## CaZnGe (space group P4/nmm)
vdW-DF-cx results
ΔHf: -0.55 eV per atom

## AuGaTe2 (space group I-42d)
DFT-PBEsol results
ΔHf: -0.18 eV per atom

## Y2Pt2Au (space group Immm)
BEEF-vdW results
ΔHf: -1.06 eV per atom

## CaIr3B (space group Pm-3m)
optPBE-vdW results
ΔHf: -0.35 eV per atom

## WRhNi4 (space group F-43m)
mBEEF results
ΔHf: -0.05 eV per atom

## HfSnS4 (space group Pnc2)
PET-OMAD-S (machine-learned potential) results
ΔHf: -0.87 eV per atom

## gallium niobate (GaNbO4) (space group Pnc2)
DFT (LDA) results
remark: doubtful: it includes the strain energy of another functional's geometry
ΔHf: -2.72 eV per atom

## gallium antimonate (GaSbO4) (space group P2_1/c)
DFT-HSE06 results
ΔHf: -1.64 eV per atom